Crystal & Case & Method & Remark & Oxygen-17 quadrupolar coupling C_Q [MHz] \\
\hline
a-InGaZnO4 (cooling rate 270 K/ps) & O atom (bonded to 1 In, 1 Ga and 1 Zn; 3.27 Å from the defect) at an O vacancy holding one H (charge +1; as H on metal; the missing O was bonded to 2 In and 1 Ga; nearest metals Ga at 1.9 Å, In at 2.3 Å, In at 2.6 Å, Zn at 2.8 Å and In at 3.1 Å) & LAK on r2SCAN geometries & such values missed their lab check; a learned potential made the glass & 6.14 \\